First-principles data

## pristine C54-TiSi2(001), reaction HfCl4 → HfCl3* + Cl* at a full inhibitor layer of bis(dimethylamino)dimethylsilane (bound by SiMe2(NMe2)2 → SiC4H12N* + C2H6N*; 1.3 per nm²), in-plane cell area 1.57 nm²
optB88-vdW//r²SCAN+rVV10 results
remark: not checked against measurements; other bonds change too; the slab has a lower form
E(adsorbed products) − E(separated reactants): -3.04 eV

## Rh3Se8 (R-3), r2SCAN-relaxed structure
hybrid DFT (HSE06) results
ρ₀λ product along a (constant mean free path approximation): 27.7 ×10⁻¹⁶ Ω m²
c-axis ρ₀λ figure of merit in the constant-mean-free-path approximation: 219 ×10⁻¹⁶ Ω m²
resistivity scaling figure of merit ρλ (constant-λ approximation, from orientation-averaged σ): 39.0 ×10⁻¹⁶ Ω m²

## intermediate in the aqueous cleavage of the Si-O bond of Si(CH3)(OH)2-OSiH3 (a cluster model of a low-k organosilicate) by water (helped by F⁻), 3 further explicit waters, etchant at 1 mol/L, associative path; at this point: adduct
ωB97M-V/SMD//B3LYP-D4 results
bond order (Wiberg) of the Si–O linkage to the departing fragment: 0.58
IAO-derived charge of the silicon center: 1.78 e
leaving O atom charge (IAO): -1.04 e

## loss of one H atom from adsorbed AlH3 to the Al/Sc-terminated Al3Sc(111) surface, leaving AlH2* and H*
rev-vdW-DF2 results
remark: this method missed its lab check
Ea from the adsorbed reactant: 0.00 eV
apparent activation energy relative to the gas-phase reactant: -1.92 eV

## bare Ge(100), with buckled dimers (p(2×2)), Cl atom (bonded to Ge of the surface) of reacted ClF3 (split into Cl (on Ge) and 3 × F (on Ge)), coverage 0.78 per nm²
r²SCAN on r²SCAN+rVV10 geometries results
remark: other products may be lower
Cl Bader charge (ground state): -0.53 e
net Bader charge of the core-ionized chlorine atom, core-hole charge included: 0.10 e
Bader electron gain ΔN of the adsorbate in response to core ionization (overestimates the transferred charge): 0.35

## hydrogen interstitial defect in amorphous In-Ga-Zn oxide of metal composition In:Ga:Zn = 2:1:1, electron chemical potential at the CBM, 26 sampled sites that can bind excess electrons
HSE06 (relaxed in HSE06) results
remark: a learned potential made the glass
proportion of sites with a stable charge of +1: 100 %

## substrate-free HfO2 film with a thickness of 8 cation layers, cut parallel to the (101) plane of the polar Pca21 crystal, polar axis ∥ c, biaxial strain ε = -1.5%, 1 × (OH⁻ on the +P face, H⁺ on the −P face) added per 35 Å² surface cell
PBEsol on r²SCAN+rVV10 geometries results
remark: not checked against measurements; rough, as the bare film leaves this phase
ΔE_rxn per pair of charges added to the faces (clean-slab reference, H2O consumed, exothermic if negative): -3.205 eV

## Ta in place of one Al atom 2.7 Å below the Al-terminated γ-TiAl(110) surface, indices of the four-atom cell
RPBE on rescaled rev-vdW-DF2 geometries results
remark: the same calculation in rev-vdW-DF2 missed its lab check on pure metals
ΔE_sub (Ta from Ta(s), Al to Al(s)): 1.08 eV
E_seg (vs. equivalent site 5.5 Å deep, negative when this site is preferred): 0.08 eV

## diffusion of Ti along the (10-11)[1-210] symmetric tilt GB in hcp Ru
DFT (PBEsol) results
remark: the same calculation in r2SCAN missed its lab check
diffusion activation energy along [1-210], including any defect formation: 3.96 eV
diffusion activation energy along [10-1-2], including any defect formation: 4.69 eV
activation energy difference relative to bulk diffusion, along the easiest direction: -1.37 eV
activation energy of the triple product sδD_gb minus that of bulk diffusion (easiest direction): -1.64 eV

## CaAg2Ge2 (I4/mmm), no grain boundaries, completely diffuse surface scattering, orientation average
RPBE + a Boltzmann size-effect model results
remark: not checked against measurements; its bulk resistivity comes from a calculation that missed its lab check
resistivity of a 5 nm wide square wire at 295 K: 48.8 μΩ cm
resistivity of a 10 nm wide square wire at 295 K: 31.6 μΩ cm
resistivity of a 20 nm wide square wire at 295 K: 22.9 μΩ cm
resistivity of a 50 nm wide square wire at 295 K: 17.8 μΩ cm

## isolated neutral He–Xe atom pair, lowest-energy state found, with respect to the isolated atoms
scalar-relativistic ωB97M-V results
remark: the same calculation in r2SCAN missed its lab check on noble gases' repulsion below 80 eV
energy relative to the separated atoms at R = 1.4 Å: 10.11 eV
energy relative to the separated atoms at R = 1.5 Å: 7.577 eV
energy relative to the separated atoms at R = 1.6 Å: 5.647 eV
energy relative to the separated atoms at R = 1.8 Å: 3.072 eV
energy relative to the separated atoms at R = 2 Å: 1.625 eV
energy relative to the separated atoms at R = 2.2 Å: 0.836 eV

## dangling bond of O3≡Si• type near the Si(111)/SiO2 interface, 4.8 Å into the amorphous SiO2 from interface 2, total charge 0, reaction: Si• + H2 → Si-H + H
HISS + transition-state theory with a kT/h prefactor results
remark: one path at one site in one model; the same calculation in HSE06 missed its lab check
log10 kf (kf in s⁻¹, ZPE-corrected) at 125 °C: 9.8
log10 kf (kf in s⁻¹, ZPE-corrected) at 400 °C: 11.3
decadic logarithm of the ZPVE-corrected rate constant of the reverse reaction in s⁻¹ at 125 °C: 9.4
decadic logarithm of the ZPVE-corrected rate constant of the reverse reaction in s⁻¹ at 400 °C: 11.1

## amorphous InGaZnO4 of low density (5.53 g/cm³), In atom (neighbours O at 2.09, 2.17, 2.20, 2.23 and 2.56 Å; nearest metal Ga at 2.95 Å; 1.97 Å from the defect) at an O vacancy (charge +1; the missing O was bonded to 2 In and 1 Ga; nearest metals In at 2.0 Å, Ga at 2.0 Å, In at 2.7 Å, Ga at 2.9 Å and Zn at 3.3 Å)
LAK on r²SCAN geometries results
remark: not checked against measurements; a learned potential made the glass; the isotropic part lacks core polarization; this form is never the stable one in HSE06
A_iso(¹¹⁵In): 1390 MHz
principal hyperfine parameter Aii of ¹¹⁵In (smallest in magnitude): 1319 MHz
principal ¹¹⁵In hyperfine coupling constant of intermediate magnitude: 1325 MHz
principal value of A(¹¹⁵In) with the largest magnitude: 1528 MHz

## hydroxylated m-ZrO2(-111), bridging OH coverage 4.5 nm⁻², H2 adsorbed on a full inhibitor layer of acetic acid (bound by AcOH + OH* → C2H3O2* + H2O; 4.5 per nm²), in-plane cell area 1.33 nm²
transition-state theory on r²SCAN+rVV10 results
remark: this method missed its lab check on layers' densities and losses
Ea(molecular desorption, 250 °C) in the Arrhenius rate law: 0.12 eV
log10(A_des / s⁻¹) for molecular desorption at 250 °C: 13.9
base-10 logarithm of the rate constant for desorption of the intact molecule in s⁻¹ at 150 °C: 12.5
base-10 logarithm of the rate constant for desorption of the intact molecule in s⁻¹ at 250 °C: 12.8
base-10 logarithm of the rate constant for desorption of the intact molecule in s⁻¹ at 350 °C: 12.9
base-10 logarithm of the rate constant for desorption of the intact molecule in s⁻¹ at 450 °C: 13.1

## gaseous InFBr, name: bromofluoroindium
binary-encounter-Bethe (BEB) theory on Hartree-Fock orbitals with an ωB97M-V threshold results
remark: not checked against measurements
rate coefficient for ionization by electron impact (Maxwell–Boltzmann distribution, k_BT_e = 2 eV): 2.4e-16 m³/s
rate coefficient for ionization by electron impact (Maxwell–Boltzmann distribution, k_BT_e = 3 eV): 1.9e-15 m³/s
rate coefficient for ionization by electron impact (Maxwell–Boltzmann distribution, k_BT_e = 5 eV): 1.2e-14 m³/s
rate coefficient for ionization by electron impact (Maxwell–Boltzmann distribution, k_BT_e = 10 eV): 6e-14 m³/s

## gaseous GeCl2I2, name: dichlorodiiodogermane
r²SCAN-D4//ωB97X-D3(BJ) results
remark: not checked against measurements
first adiabatic ionization energy: 9.40 eV
electron affinity (adiabatic): 2.63 eV